Calculated properties

Within vdW-DF-cx, Sn2MoS2 in P-6m2 is found to have a net magnetic moment μ of 0.0 Bohr magnetons per atom.

Within r²SCAN, tetragonal Ti₂GeO₆ in P4₂/mnm is found to have a net magnetic moment μ of 0.0 Bohr magnetons per atom.

Within HSE, orthorhombic Mg₂AsN₃ in Cmc2₁ (temperature: 300) is found to have a κ_L,c (300 K, BTE, HSE06) of 51.22 W/(m K).

orthorhombic TiSe₅ in Fmm2 was studied in r2SCAN+D4, where its cell volume per atom equals 25 Å3/atom.

tetragonal Bi₁₂GeO₂₀ in I4̄ was studied in HSE, where its E_f equals -1.2 eV atom⁻¹.

trigonal Ta₂V₄O₉ in P3̄c1 (u: 4.0, double counting: following, bands: r2scan, kelvin: 600, wavelength: 633) was studied in r2SCAN+DMFT at 600 K with U = 4 eV and no U on the anions, where its E_g from paramagnetic DMFT optics equals 1.2 eV, its DMFT reflectance at 633 nm equals 23 %, its DMFT absorption coefficient at 633 nm equals 9.0 per μm, its photon energy at which an insulator's DMFT absorption coefficient reaches 5 μm⁻¹ equals 1.7 eV and its DMFT solar absorptance of an insulating film 200 nm thick equals 56 %.

tetragonal ordered BaZr₀.₇₅Ti₀.₂₅O₃ in P4/mmm was studied in r²SCAN, where its elastic shear modulus equals 104 GPa and its elastic modulus (E) equals 258 GPa.

Within AMSET without the carriers' screening of phonons (r2SCAN's bands fitted to HSE06's, with spin-orbit coupling), orthorhombic ScSbTe₃ in Pnma is found to have an AMSET-calculated hole mobility μ_h at 600 K of 8 cm²/(V s), a maximum p-type power factor at 600 K from AMSET of 6.9 μW/(cm K²), an AMSET thermopower at 600 K for 10¹⁹ cm⁻³ hole doping of 413 μV K⁻¹, a p-type zT_max at 600 K for an assumed κ_lat of 0.32, a hole mobility μ_h at 600 K along the second-highest-mobility axis (AMSET) of 5 cm²/(V s) and an intrinsic hole–polar-phonon scattering rate at 600 K of 226.1 per ps.